- FeRu3Ga12 intermetallic in #38: evGW0@r2SCAN theoretical band gap 0.55 eV
- Ba2SrO3 (barium strontium oxide) in #71, -1.5% [010] uniaxial strain: r2SCAN+D3(BJ)-ATM mean electronic relative permittivity 3.800, long-wavelength refractive index (mean over directions) 1.949
- Fe5Li intermetallic in #123: PBEsol (remark: doubtful) energy of formation 0.18 eV per atom
- Li3SeO4F in #215: MS2 (remark: doubtful: it includes the strain energy of another functional's geometry) energy of formation -1.66 eV per atom